| compound | method | remark | result |
|---|---|---|---|
| reaction Ti(CH3CH(CH3)OH)(CH3CH(CH3)O)3(NH)* → Ti(CH3CH(CH3)O)3(NH)* + CH3CH(CH3)OH* on N/Ti-terminated TiN(100) | harmonic transition-state theory on rev-vdW-DF2 | this method missed its lab check on barriers | log10 of the rate constant of the forward reaction in s⁻¹ at 200 °C 8.7; log10 of the rate constant of the forward reaction in s⁻¹ at 300 °C 9.5; log10 of the rate constant of the forward reaction in s⁻¹ at 400 °C 10.0; log10 of the reverse rate coefficient in s⁻¹ per surface site at 300 °C, for unit coverages of the reacting species 7.7 |
| elementary step *SiH2F2 → *SiHF2 + *H on the Si/Ti-terminated (131) facet of TiSi2 (C54 structure, a < b < c) | harmonic transition-state theory on RPBE//rev-vdW-DF2 | - | log10 of the rate constant of the forward reaction in s⁻¹ at 200 °C 13.0; log10 of the rate constant of the forward reaction in s⁻¹ at 300 °C 13.0; log10 of the rate constant of the forward reaction in s⁻¹ at 400 °C 13.0; log10 of the reverse rate coefficient in s⁻¹ per surface site at 300 °C, for unit coverages of the reacting species 9.1; log10 of the reaction probability per incident gas molecule at 300 °C -0.1 |